Calculated properties

formula & space group & method & calculated band gap [eV] \\
\hline
AuCuIn2O4 & C2/m & vdW-DF & 0.3 \\